First-principles data

Within HSE12, a (100)-oriented Pb2SeTe surface (Pmmn, no. 59) (film 17.7 angstroms in thickness) (remark: doubtful: it includes the strain energy of another functional's geometry) is found to have a surface energy γ of 0.29 J/m².

a (110)-oriented Al3Mn4Ta surface (P4/mmm, no. 123) (film 4.2 angstroms in thickness) was studied in HISS (remark: doubtful: it includes the strain energy of another functional's geometry), where its surface energy γ equals 1.50 J/m².

a (11-20)-oriented Ta3AsP2 surface (P-6m2, no. 187) (film 5.0 angstroms in thickness) was studied in DFT-HSE06 (remark: doubtful: it includes the strain energy of another functional's geometry), where its surface energy γ equals 2.39 J/m².

Within MS-PBEl, the (001) surface of Mg2C3 (Pnnm) (3.7 Å film) is found to have a surface energy γ of 0.92 J/m².

a (11-20)-oriented Al4InAsSb4 surface (R3m, no. 160) (film 4.3 angstroms in thickness) was studied in SevenNet-l3i5 (machine-learned potential), where its surface energy γ equals 0.39 J/m².

Within PET-OMAD-S (machine-learned potential), a (010)-oriented AgRhSr4 surface (C2/c, no. 15) (film 14.4 angstroms in thickness) is found to have a surface energy γ of 0.26 J/m².

Within SOGGA, a (11-20)-oriented Cu3NiCo surface (R3m, no. 160) (film 5.0 angstroms in thickness) (remark: doubtful: it includes the strain energy of another functional's geometry) is found to have a surface energy γ of 2.41 J/m².

a (010)-oriented Zn2MgS3 surface (Imm2, no. 44) (film 5.8 angstroms in thickness) was studied in DFT-HSE06, where its surface energy γ equals 0.49 J/m².

Within DFT-r2SCAN, the (100) surface of SrPdAl3 (I4mm) (10.8 Å film) is found to have a surface energy γ of 1.10 J/m².

Within HISS, a (11-20)-oriented PtSrTeO6 surface (P312, no. 149) (film 7.9 angstroms in thickness) (remark: doubtful: it includes the strain energy of another functional's geometry) is found to have a surface energy γ of 1.73 J/m².

a (110)-oriented Y2CaSe4 surface (Imma, no. 74) (film 14.5 angstroms in thickness) was studied in DFT-HSE06, where its surface energy γ equals 0.39 J/m².

a (11-20)-oriented CoVSi surface (P6_3mc, no. 186) (film 3.9 angstroms in thickness) was studied in DFT-PBEsol, where its surface energy γ equals 2.59 J/m².

a (001)-oriented Zn4Ni2Y surface (P4_2/mnm, no. 136) (film 8.0 angstroms in thickness) was studied in DFT (LDA) (remark: doubtful: it includes the strain energy of another functional's geometry), where its surface energy γ equals 2.01 J/m².

Within BLYP, the (100) surface of D022 VPd3 (I4/mmm) (7.6 Å film) (remark: not the ground state; doubtful) is found to have a surface energy γ of 1.32 J/m².

Within DFT-PBEsol, a (010)-oriented In2Cu3Pd4 surface (C2/m, no. 12) (film 6.0 angstroms in thickness) is found to have a surface energy γ of 1.49 J/m².

a (100)-oriented Sn2Cu2Sm surface (P4/nmm, no. 129) (film 4.4 angstroms in thickness) was studied in DFT-r2SCAN (remark: doubtful: it includes the strain energy of another functional's geometry), where its surface energy γ equals 0.86 J/m².

The (110) surface of TiMn2Sb (Fm-3m) (8.5 Å film) was studied in BEEF-vdW (remark: doubtful: it includes the strain energy of another functional's geometry), where its surface energy γ equals 1.64 J/m².

Within DFT-PBEsol, the (100) surface of Sc5Sb4S (I4/mmm) (8.1 Å film) is found to have a surface energy γ of 1.08 J/m².

a (001)-oriented Bi2HgSn2 surface (P-1, no. 2) (film 11.5 angstroms in thickness) was studied in DFT-PBEsol, where its surface energy γ equals 0.51 J/m².

a (110)-oriented SnTa2O6 surface (C2/m, no. 12) (film 14.1 angstroms in thickness) was studied in DFT-PBEsol (remark: doubtful: the cells may differ in a second way, such as a distortion that only some of them made, so their differences needn't come from the stated change), where its surface energy γ equals 0.57 J/m².

a (100)-oriented AlB2P2As surface (C2, no. 5) (film 10.3 angstroms in thickness) was studied in DFT-r2SCAN, where its surface energy γ equals 1.29 J/m².

a (11-20)-oriented Cd3MgSeTe3 surface (P3m1, no. 156) (film 11.3 angstroms in thickness) was studied in HISS (remark: doubtful: it includes the strain energy of another functional's geometry), where its surface energy γ equals 0.26 J/m².

a (10-10)-oriented SnMn surface (P6/mmm, no. 191) (film 7.7 angstroms in thickness) was studied in DFT-PBEsol, where its surface energy γ equals 1.47 J/m².

a (11-20)-oriented SnGeSiO6 surface (P312, no. 149) (film 9.6 angstroms in thickness) was studied in rigid-ion Morse (force field), where its surface energy γ equals 1.75 J/m².

Within EAM (force field), a (100)-oriented CoW2 surface (I4/mcm, no. 140) (film 11.8 angstroms in thickness) is found to have a surface energy γ of 2.84 J/m².

The (010) surface of SrInSn4 (Immm) (10.5 Å film) was studied in DFT-r2SCAN (remark: doubtful: it includes the strain energy of another functional's geometry), where its surface energy γ equals 0.60 J/m².

Within PET-MAD-S 1.6 (machine-learned potential), a (001)-oriented RhLaGe surface (C2/m, no. 12) (film 10.4 angstroms in thickness) is found to have a surface energy γ of 0.83 J/m².

The (10-11) surface of HgBi2 (P-3m1) (9.4 Å film) was studied in r²SCAN+D4, where its surface energy γ equals 0.37 J/m².

Within DFT-HSE06, a (010)-oriented Ga2In2BAs5 surface (Cm, no. 8) (film 4.0 angstroms in thickness) is found to have a surface energy γ of 0.40 J/m².

a (100)-oriented Hg2CdSeTe2 surface (Imm2, no. 44) (film 11.3 angstroms in thickness) was studied in HISS+SOC (remark: doubtful: it includes the strain energy of another functional's geometry), where its surface energy γ equals 0.22 J/m².

Within r²SCAN+SOC, a (100)-oriented Ti2HfC surface (Cmmm, no. 65) (film 11.4 angstroms in thickness) is found to have a surface energy γ of 1.98 J/m².

Within DFT-HSE06, the (11-20) surface of CsHgBiF6 (P312) (6.2 Å film) is found to have a surface energy γ of 0.12 J/m².